Compound, Space group, System, Method, Remark, Formation energy [eV]
Sr2CrTaO6, I4/m, "neutral vacant Sr site, 30-atom cell, from the pure elements", DFT (PBEsol), not the ground state, 5.7